Calculated properties

- Ti2Co4NiIr (space group P4/mmm), on the lattice of Ti2Co4IrPt: r2SCAN (remark: doubtful) mean nearest-neighbour distance 2.561 Å, ⟨d⟩ from the Ni site to its 12 NNs 2.566 Å
- NbPt3 (space group Pm-3m), keeping the NbIr3 lattice: r2SCAN mean nearest-neighbour distance 2.757 Å, ⟨d⟩ from the Pt site to its 12 NNs 2.757 Å